First-principles data

PBEsol+DMFT run on Mn2FeTaO6 (R3) finished: largest long-lived d-shell local moment in the paramagnetic state = 4.821 μB, largest instantaneous d-shell magnetic moment = 4.839 μB
PBEsol+DMFT run on NiSeS (P213, no. 198), Co-for-Ni substitution (Co_Ni), 1 in 8 finished: largest long-lived d-shell local moment in the paramagnetic state = 0.331 μB, largest instantaneous d-shell magnetic moment = 1.428 μB
PBEsol+DMFT run on CrCo3 (P63/mmc, no. 194), (0001)-oriented surface, 7.8 Å film finished: largest long-lived d-shell local moment in the paramagnetic state = 1.313 μB, largest instantaneous d-shell magnetic moment = 2.577 μB, quasiparticle mass renormalisation = 1.888
PBEsol+DMFT run on FeCo7 (Fm-3m) finished: largest long-lived d-shell local moment in the paramagnetic state = 1.924 μB, largest instantaneous d-shell magnetic moment = 2.426 μB
PBEsol+DMFT run on MgFeRh4Al2 (P4/mmm, no. 123), Si-for-Al substitution (Si_Al) (site 1 of 2), 1 in 8 finished: largest long-lived d-shell local moment in the paramagnetic state = 2.982 μB, largest instantaneous d-shell magnetic moment = 3.114 μB
PBEsol+DMFT run on CoCuAl (P21/m, no. 11), (100)-oriented surface, 3.8 Å film finished: largest long-lived d-shell local moment in the paramagnetic state = 1.096 μB, largest instantaneous d-shell magnetic moment = 1.631 μB, quasiparticle mass renormalisation = 4.378
PBEsol+DMFT run on Mg3NbCo8 (P3m1), neutral Mg vacancy (next to 12 Co and 4 Mg), 36-atom cell finished: largest long-lived d-shell local moment in the paramagnetic state = 0.636 μB, largest instantaneous d-shell magnetic moment = 1.793 μB
PBEsol+DMFT run on V2Te (P4/nmm, no. 129) finished: largest long-lived d-shell local moment in the paramagnetic state = 0.361 μB, largest instantaneous d-shell magnetic moment = 1.973 μB
PBEsol+DMFT run on VCo8 (I4/mmm, no. 139), neutral H at an interstitial site (H_i), 27-atom cell finished: largest long-lived d-shell local moment in the paramagnetic state = 0.576 μB, largest instantaneous d-shell magnetic moment = 1.887 μB
PBEsol+DMFT run on CuBC4N4 (copper(I) tetracyanoborate) (P-43m, no. 215), Ru-for-Cu substitution (Ru_Cu), 1 in 4 finished: largest long-lived d-shell local moment in the paramagnetic state = 2.518 μB, largest instantaneous d-shell magnetic moment = 2.663 μB
PBEsol+DMFT run on RuIr3Co (C2/m, no. 12) finished: largest long-lived d-shell local moment in the paramagnetic state = 0.657 μB, largest instantaneous d-shell magnetic moment = 1.608 μB, quasiparticle mass renormalisation = 1.473
PBEsol+DMFT run on SrRh2Zn2 (I4/mmm, no. 139), (100)-oriented surface, 6.4 Å film finished: largest long-lived d-shell local moment in the paramagnetic state = 0.150 μB, largest instantaneous d-shell magnetic moment = 1.040 μB, quasiparticle mass renormalisation = 1.174
PBEsol+DMFT run on TiSn4S7Se3 (P3m1, no. 156), P-for-Se substitution (P_Se) (site 1 of 3), 16.7% P finished: largest long-lived d-shell local moment in the paramagnetic state = 0.043 μB, largest instantaneous d-shell magnetic moment = 1.467 μB
PBEsol+DMFT run on Pt4Au, thin film exposing the (101) face, about 10 Å thick ({531} on the underlying cubic axes), with Pd for the outermost Pt finished: largest long-lived d-shell local moment in the paramagnetic state = 0.080 μB, largest instantaneous d-shell magnetic moment = 0.712 μB, quasiparticle mass renormalisation = 1.019
PBEsol+DMFT run on Mo2Rh3Co3 (P-6m2, no. 187) finished: largest long-lived d-shell local moment in the paramagnetic state = 0.417 μB, largest instantaneous d-shell magnetic moment = 1.798 μB
PBEsol+DMFT run on KFeMo2O8 (P-3m1, no. 164), (10-10)-oriented surface, 9.8 Å film finished: largest long-lived d-shell local moment in the paramagnetic state = 3.712 μB, largest instantaneous d-shell magnetic moment = 3.844 μB